First-principles data

| Formula | Functional | Remark | Result |
|---|---|---|---|
| an adatom of Li on free-standing monolayer 2H-WSe2 | HSE06 | - | stable charge state at midgap Fermi level 1 e; upper limit of the stable charge-state range 1 e; most negative stable charge state 0.00 e |
| Co on W's site beside an adatom of H in free-standing monolayer 2H-WS2 | HSE06 | - | stable charge state at midgap Fermi level 0.00 e; upper limit of the stable charge-state range 1 e; most negative stable charge state -1 e |
| an adatom of N on free-standing monolayer 2H-MoSe2 | dielectric-dependent range-separated hybrid r²SCAN | - | stable charge state at midgap Fermi level 0.00 e; upper limit of the stable charge-state range 1 e; most negative stable charge state -1 e |
| substitutional Cl on one S site with an adjacent S vacancy on the opposite side of free-standing monolayer 2H-MoS$_{2}$ | rev-vdW-DF2 | - | stable charge state at midgap Fermi level 0.00 e |
| B_S defect in a free-standing 1T-SnS$_{2}$ monolayer | dielectric-dependent range-separated hybrid r²SCAN | a further charge may be stable | stable charge state at midgap Fermi level 1 e; upper limit of the stable charge-state range 2 e; most negative stable charge state -1 e |
| vacancy of Mo beside an adatom of H in free-standing monolayer 2H-MoTe$_{2}$ | rev-vdW-DF2 | - | stable charge state at midgap Fermi level 0.00 e |
| vanadium on B's site in free-standing monolayer h-BN | rev-vdW-DF2 | - | stable charge state at midgap Fermi level 0.00 e |
| Te_S defect in a free-standing 1T-HfS$_{2}$ monolayer | rev-vdW-DF2 | - | stable charge state at midgap Fermi level 0.00 e |
| V_Te in free-standing monolayer 2H-WTe$_{2}$ | rev-vdW-DF2 | - | stable charge state at midgap Fermi level 0.00 e |
| O_S defect in a free-standing GaS monolayer | rev-vdW-DF2 | - | stable charge state at midgap Fermi level 0.00 e |
| a vacancy of Se in free-standing monolayer 1T-HfSe2 | HSE06 | - | stable charge state at midgap Fermi level 2 e; upper limit of the stable charge-state range 2 e; most negative stable charge state 0.00 e |